DFT results

Crystal; Symmetry; System; Functional; Result
tetragonal InGaPAs; P-4m2; Ge_P (next to 4 In), 1 out of 8; DD-RSH-CAM; "calculated largest Eg near the Fermi energy 0.563 eV; calculated HOMO-LUMO energy gap ΔEHL 0.000 eV; largest on-site spin moment 0.220 Bohr magnetons"
rhombohedral Sr3Al2Hf3O12; R3; V_Al^{0} (site 1 of 2), 40 atoms/cell; HSE06 hybrid DFT; "calculated largest Eg near the Fermi energy 3.282 eV; calculated HOMO-LUMO energy gap ΔEHL 2.016 eV; total magnetization of the cell 3 Bohr magnetons; largest on-site spin moment 0.786 Bohr magnetons"